Simulation summary

r2SCAN+D3(BJ) gives Au4H4SeS3 in Cm (remark: doubtful: the cell and its end members may not have kept one structure) a ΔH_mix relative to AuHS (Aem2) and AuHSe (Aem2) of 3.682 meV atom⁻¹.